Calculated properties

Formula; Symmetry; Case; Method; Remark; Result
SiO₂ on Si₀.₅Ge₀.₅(001) strained to the silicon lattice; -; Si dangling bond (backed by two Si and one Ge, a model of the Pb1 centre) near the interface, 1.0 angstroms inside the Si₀.₅Ge₀.₅ from interface 1; TASK; "one site in one model; the same calculation in HSE06 failed its lab check on Si and SiC"; (0/-1) charge transition level above the VBM of Si₀.₅Ge₀.₅ 0.38 eV
surface-bound AlH₂(acac) on Mo(110); -; acac: acetylacetonate; detailed balance with unit sticking on rev-vdW-DF2; "this method missed its lab check on binding energies; some starts fell apart, so it may be short-lived"; "base-10 logarithm of the desorption rate constant in s⁻¹ at 200 °C -18.1; base-10 logarithm of the desorption rate constant in s⁻¹ at 300 °C -11.5; base-10 logarithm of the desorption rate constant in s⁻¹ at 400 °C -6.9"
GaN; -; Mg at the Ga position, charge 0, spin 1/2, about C1 symmetry, nucleus: Ga with 4 N at 1.90 to 1.96 Å, 1.9 Å from the atom with the most spin, mean of 2 alike; DD-PBE0 on HSE06 geometries; "may not be the lowest state of this charge; the cell is far too small for this state"; "nuclear quadrupole coupling constant (NQCC) of gallium-69 -11.4 MHz; spin-up minus spin-down electron count in the atom's Voronoi cell -0.002 electrons"
a-Si₂N₂O (NH₂: 1.7 nm⁻², OH: 3.4 nm⁻², NH: 3.4 nm⁻²); -; reaction N-H* + RuO4 → N-RuO3(OH)*, 1.18 nm² supercell; rev-vdW-DF2//r²SCAN+rVV10; "r2SCAN+rVV10 missed its lab check on barriers; an electron probably moves on adsorption; its edge-sharing tetrahedra may be unusually reactive; one patch of a glass that a learned potential made; the slab has a lower form"; reaction barrier from the adsorbed state 1.26 eV
low-density non-crystalline InGaZnO₄ (mass density 5.24 g/cm³); -; "O atom (bonded to 1 In, 1 Ga and 1 Zn; 2.92 Å from the defect) at an O vacancy holding two H (charge 0; as two H on metals; the missing O was bonded to 1 In, 1 Ga and 1 Zn; nearest metals Ga at 1.7 Å, Zn at 1.8 Å, In at 2.7 Å, Zn at 2.8 Å and In at 3.5 Å)"; r2SCAN; "not checked against measurements; a learned potential made the glass; with the core hole its sign may differ"; "O 1s binding energy shift without final-state effects, relative to the O average in the defect-free film -0.09 eV; initial-state chemical shift of the O 1s XPS binding energy from the same atom's defect-free value 0.07 eV"
surface reaction Al(N(CH₃)₂)2F(ads) → Al(N(CH₃)₂)F(ads) + N(CH₃)₂(ads) on Al₃Ta(110) with Al termination; -; -; rev-vdW-DF2; this method puts whole depositions too far uphill; energy of reaction with all species adsorbed separately 0.48 eV
the aqueous oxidation of the Ga-P bond of Ga(OH)2(H2O)-PH2 (a cluster model of GaP) by HO2⁻; -; 3 further explicit waters, etchant at 1 mol/L, an alternative to the lowest path found, multistep oxidation; ωB97M-V/SMD//B3LYP-D4; "this method missed its lab check; probably too high, as this functional overestimates saddles with a long O-O bond; the metal has fewer neighbors than in many solids, so may react far more easily than its film; the metal may hold too few waters; ωB97M-V's barriers on metals are below measured ones"; Gibbs energy of activation at 25 °C taken as the largest increase from the reactants or any preceding minimum 107.3 kJ mol⁻¹
ferroelectric t-KNbO₃(001) (P4mm) between (001)-oriented silver plates with no voltage across them; -; 17 cation planes thick, ending in KO, fcc Ag strained to fit the film, abrupt single-domain model; r²SCAN+rVV10; "not checked against measurements; sensitive to the k-mesh; carriers spilled into the film in r2SCAN+rVV10, so barriers and fields reflect a pinned band edge, not the interface"; displacement field D in the middle of the film 19.5 μC/cm2
rutile SnO2; P42/mnm; N on O's site, charge +1, spin 1, about Cs symmetry, nucleus: Sn with 5 O at 2.00 to 2.07 Å and 1 N at 2.16 Å, 2.16 Å from the atom with the most spin; r²SCAN on HSE06 geometries; this charge is never the stable one; spin-up minus spin-down electron count in the atom's Voronoi cell -0.008 electrons
F_O in amorphous In-Ga-Zn-O (In:Ga:Zn = 2:1:2); -; O position with first-shell Zn at 2.03, 2.08 Å and In at 2.11, 2.25 Å in the undefected host, EF at the CB minimum, (1/2)F₂ and (1/2)O₂ as energy references; r2SCAN; "a learned potential made the glass; not checked against measurements; one site in one model; includes a lasting rearrangement of the glass"; energy required to form the defect in charge state +1 -1.48 eV
the reaction CH3CH2CH2* → CH3CH2CH* + H* on Al-terminated RuAl(100); -; -; harmonic transition-state theory on optB88-vdW//rev-vdW-DF2; the same calculation in rev-vdW-DF2 missed its lab check on barriers; "log10 of the forward rate constant in s⁻¹ at 200 °C -6.0; log10 of the forward rate constant in s⁻¹ at 300 °C -2.7; log10 of the forward rate constant in s⁻¹ at 400 °C -0.4; base-10 logarithm of the per-site reverse rate constant in s⁻¹ at 300 °C and unit coverages 2.9"
first transition state in the aqueous cleavage of the Ga-As bond of Ga(OH)2(H2O)-AsH2 (a cluster model of GaAs) by acetic acid; -; "3 further explicit waters, etchant at 1 mol/L, a path on which the metal first binds the new group; at this point: 3 H transfers"; ωB97M-V/SMD//B3LYP-D4; -; "Wiberg bond index (WBI) for the Ga-As bond to the departing group 0.78; partial charge on the central Ga from IAO population analysis 1.15 e; IAO atomic charge on the departing As atom 0.09 e"